Computed values

Within RPBE + harmonic transition-state theory on rescaled rev-vdW-DF2 geometries and vibrations, H in-diffusion at the Mo/Si-terminated tetragonal MoSi$_{2}$(110) surface (1.9 H atoms/nm², from its most stable site on the surface to that up to 2.15 Å deep, no tunneling) (remark: not checked against measurements) is found to have a common logarithm of the first-order rate constant (s⁻¹) at 200 °C of -1.7, a common logarithm of the first-order rate constant (s⁻¹) at 300 °C of 0.8 and a common logarithm of the first-order rate constant (s⁻¹) at 400 °C of 2.5.
outward hopping of atomic H at the Mo(100) facet (1.3 H atoms/nm², from its most stable site 2.15 to 4.3 Å deep to that up to 2.15 Å deep, no tunneling) was studied in BEEF-vdW + harmonic transition-state theory on rescaled rev-vdW-DF2 geometries and vibrations (remark: the same calculation in rev-vdW-DF2 missed its lab check), where its common logarithm of the first-order rate constant (s⁻¹) at 200 °C equals 9.6, its common logarithm of the first-order rate constant (s⁻¹) at 300 °C equals 10.3 and its common logarithm of the first-order rate constant (s⁻¹) at 400 °C equals 10.7.
The reaction B-O + H2S → B-SH + H-O of one molecule with one B-O bond in amorphous Si$_{28}$B$_{6}$P$_{4}$O$_{75}$ (BPSG, 3 B : 2 P : 14 Si) (at one 1.37 Å bond picked for a low transition state, with the attacked B bonded to 3 O, and the leaving O to 1 B and 1 Si at an angle of 118° to the bond) was studied in transition-state theory on r2SCAN+rVV10 (remark: not checked against measurements; the glass is a bond-switching model; may be several orders of magnitude too high; the attacked bond doesn't fully break; a higher saddle may lie on the way; no tunnelling or back reaction), where its log₁₀ of the elementary-step rate constant in s⁻¹ once the molecule has reached the bond, at 25 °C equals -12.7 and its log10 of the number of reactions per bond per second at 25 °C when equilibrated with the gas at 1 bar equals -12.9.
outward hopping of atomic Si at the Pt(111) facet (2.1 Si atoms/nm², from its most stable site up to 2.15 Å deep to that on the surface) was studied in r2SCAN+rVV10 + harmonic transition-state theory on rescaled rev-vdW-DF2 geometries and vibrations (remark: not checked against measurements; metastable, as a structure with a displaced host atom lies lower; a lower route may have been missed; a lower minimum on the inner side makes the barrier from there higher; the saddle leads to a state with a displaced host atom), where its common logarithm of the first-order rate constant (s⁻¹) at 200 °C equals 7.4, its common logarithm of the first-order rate constant (s⁻¹) at 300 °C equals 8.4 and its common logarithm of the first-order rate constant (s⁻¹) at 400 °C equals 9.1.
The reaction Sr-O + NH3 → Sr-NH2 + H-O of one molecule with one Sr-O bond in amorphous SrTiO$_{3}$ network (at one 2.41 Å bond picked for a low transition state, with the attacked Sr bonded to 7 O, and the leaving O to 2 Ti and 1 Sr at angles of 106° and 159° to the bond) was studied in transition-state theory on r2SCAN+rVV10 (remark: not checked against measurements; a learned potential made the glass; other bonds change too; may be several orders of magnitude too high; the search is unsure in glasses with a metal; includes the molecule's move from another atom, where it may react more easily; rough, as the saddle's unstable mode wasn't resolved; the attacked bond doesn't fully break; no tunnelling or back reaction), where its log₁₀ of the elementary-step rate constant in s⁻¹ once the molecule has reached the bond, at 25 °C equals 1.8.
The reaction Si-O + HCl → Si-Cl + H-O of one molecule with one Si-O bond in amorphous HfSiO4 (at one 1.65 Å bond picked as typical, with the attacked Si bonded to 4 O, and the leaving O to 1 Si and 2 Hf at angles of 125° and 137° to the bond) was studied in transition-state theory on r2SCAN+rVV10 (remark: not checked against measurements; a learned potential made the glass; may be several orders of magnitude too high; the search is unsure in glasses with a metal; the highest of 2 saddles; rough, as the saddle's unstable mode wasn't resolved; leaves out any barrier to the bond's final parting; no tunnelling or back reaction), where its log₁₀ of the elementary-step rate constant in s⁻¹ once the molecule has reached the bond, at 25 °C equals -17.3 and its log10 of the number of reactions per bond per second at 25 °C when equilibrated with the gas at 1 bar equals -42.7.
Within transition-state theory on r2SCAN+rVV10, the reaction Ti-O + H2S → Ti-SH + H-O of one molecule with one Ti-O bond in amorphous TiO$_{2}$ network (at one 1.88 Å bond picked for a low transition state, with the attacked Ti bonded to 6 O, and the leaving O to 3 Ti at angles of 94° and 131° to the bond) (remark: not checked against measurements; a learned potential made the glass; other bonds change too; the search is unsure in glasses with a metal; the attacked bond doesn't fully break; a higher saddle may lie on the way; no tunnelling or back reaction) is found to have a log₁₀ of the elementary-step rate constant in s⁻¹ once the molecule has reached the bond, at 400 °C of 9.8 and a log₁₀ of the elementary-step rate constant in s⁻¹ once the molecule has reached the bond, at 900 °C of 11.2.
diffusion of S toward the bulk at the Si/Ti-terminated Ti$_{5}$Si$_{3}$(0001) surface (2.1 S atoms/nm², from its most stable site up to 2.15 Å deep to that 2.15 to 4.3 Å deep) was studied in BEEF-vdW + harmonic transition-state theory on rescaled rev-vdW-DF2 geometries and vibrations (remark: not checked against measurements), where its common logarithm of the first-order rate constant (s⁻¹) at 200 °C equals -24.8, its common logarithm of the first-order rate constant (s⁻¹) at 300 °C equals -18.2 and its common logarithm of the first-order rate constant (s⁻¹) at 400 °C equals -13.6.
Within transition-state theory on r2SCAN+rVV10, the reaction Zr-O + NH3 → Zr-NH2 + H-O of one molecule with one Zr-O bond in amorphous ZrSiO$_{4}$ network (at one 2.19 Å bond picked as typical, with the attacked Zr bonded to 7 O, and the leaving O to 1 Si and 2 Zr at angles of 102° and 105° to the bond) (remark: not checked against measurements; a learned potential made the glass; other bonds change too; the search is unsure in glasses with a metal; includes the molecule's move from another atom, where it may react more easily; leaves out any barrier to the bond's final parting; no tunnelling or back reaction) is found to have a log₁₀ of the elementary-step rate constant in s⁻¹ once the molecule has reached the bond, at 400 °C of 2.1 and a log₁₀ of the elementary-step rate constant in s⁻¹ once the molecule has reached the bond, at 900 °C of 6.8.
outward migration of N at the Si-terminated (011) surface of MnP-type RhSi (axes b < a < c, the most weakly bound atom of an adsorbed layer of 5.1 N atoms/nm² (4 per cell), with the others left on the surface, from its most stable site up to 2.15 Å deep to that on the surface) was studied in RPBE + harmonic transition-state theory on rescaled rev-vdW-DF2 geometries and vibrations (remark: not checked against measurements; the saddle leads to a state with another adatom moved), where its common logarithm of the first-order rate constant (s⁻¹) at 200 °C equals 3.0, its common logarithm of the first-order rate constant (s⁻¹) at 300 °C equals 4.8 and its common logarithm of the first-order rate constant (s⁻¹) at 400 °C equals 6.1.
N penetration into Nb(110) (1.6 N atoms/nm², from its most stable site on the surface to that up to 2.15 Å deep) was studied in rev-vdW-DF2 + harmonic transition-state theory (remark: this method missed its lab check), where its common logarithm of the first-order rate constant (s⁻¹) at 200 °C equals -0.3, its common logarithm of the first-order rate constant (s⁻¹) at 300 °C equals 2.0 and its common logarithm of the first-order rate constant (s⁻¹) at 400 °C equals 3.6.
Within rev-vdW-DF2 + harmonic transition-state theory, inward diffusive transport of oxygen at the stepped (211)-oriented Ir surface (the most weakly bound atom of an adsorbed layer of 15.1 O atoms/nm² (11 per cell), with the others left on the surface, from its most stable site on the surface to that up to 2.15 Å deep) (remark: not checked against measurements) is found to have a common logarithm of the first-order rate constant (s⁻¹) at 200 °C of -12.3, a common logarithm of the first-order rate constant (s⁻¹) at 300 °C of -7.9 and a common logarithm of the first-order rate constant (s⁻¹) at 400 °C of -4.8.
The reaction Nb-O + H2 → Nb-H + H-O of one molecule with one Nb-O bond in amorphous Nb$_{2}$O$_{5}$ network (at one 1.86 Å bond picked as typical, with the attacked Nb bonded to 6 O, and the leaving O to 2 Nb at an angle of 145° to the bond) was studied in transition-state theory on r2SCAN+rVV10 (remark: not checked against measurements; a learned potential made the glass; other bonds change too; the search is unsure in glasses with a metal; reducing the cations instead may be far more favourable; the attacked bond doesn't fully break; no tunnelling or back reaction), where its log₁₀ of the elementary-step rate constant in s⁻¹ once the molecule has reached the bond, at 400 °C equals 1.2, its log10 of the number of reactions per bond per second at 400 °C when equilibrated with the gas at 1 bar equals -5.4, its log₁₀ of the elementary-step rate constant in s⁻¹ once the molecule has reached the bond, at 900 °C equals 5.7 and its log10 of the number of reactions per bond per second at 900 °C when equilibrated with the gas at 1 bar equals -0.3.
Within transition-state theory on r2SCAN+rVV10, the reaction Si-O + HF → Si-F + H-O of one molecule with one Si-O bond in amorphous Na$_{2}$Si$_{2}$O$_{5}$ network (at one 1.61 Å bond picked as typical, with the attacked Si bonded to 4 O, and the leaving O to 2 Si at an angle of 162° to the bond) (remark: not checked against measurements; a learned potential made the glass; other bonds change too; may be several orders of magnitude too high; the search is unsure in glasses with a metal; includes the molecule's move from another atom, where it may react more easily; leaves out any barrier to the bond's final parting; a higher saddle may lie on the way; no tunnelling or back reaction) is found to have a log₁₀ of the elementary-step rate constant in s⁻¹ once the molecule has reached the bond, at 25 °C of -3.4.
outward hopping of atomic P at the Rh(111) facet (1.8 P atoms/nm², from its most stable site 2.15 to 4.3 Å deep to that on the surface) was studied in r2SCAN+rVV10 + harmonic transition-state theory on rescaled rev-vdW-DF2 geometries and vibrations (remark: not checked against measurements; the slab may have a lower magnetic state; the saddle leads to a state with a displaced host atom), where its common logarithm of the first-order rate constant (s⁻¹) at 200 °C equals 5.0, its common logarithm of the first-order rate constant (s⁻¹) at 300 °C equals 6.4 and its common logarithm of the first-order rate constant (s⁻¹) at 400 °C equals 7.4.
diffusion of B toward the bulk at the Al/Co-terminated CoAl(110) surface (1.5 B atoms/nm², from its most stable site on the surface to that up to 2.15 Å deep) was studied in BEEF-vdW + harmonic transition-state theory on rescaled rev-vdW-DF2 geometries and vibrations (remark: not checked against measurements), where its common logarithm of the first-order rate constant (s⁻¹) at 200 °C equals -3.7, its common logarithm of the first-order rate constant (s⁻¹) at 300 °C equals -0.8 and its common logarithm of the first-order rate constant (s⁻¹) at 400 °C equals 1.2.